Computed values

With rev-vdW-DF2, we obtain for MeCHO adsorbed on bare Co(0001) (molecular adsorption, coverage 1.19 nm⁻²) a shortest bond from adsorbate C to surface Co of 1.99 Å.

Calculations on CH3NHC on Al/Co-terminated CoAl(110) with rev-vdW-DF2 yield a shortest bond from adsorbate C to surface Co of 1.85 Å, a shortest bond from adsorbate C to surface Al of 2.44 Å, a longest C-N bond length within the adsorbate of 1.46 Å, a N-H bond length within the adsorbate of 1.02 Å and a C-H bond length within the adsorbate of 1.10 Å.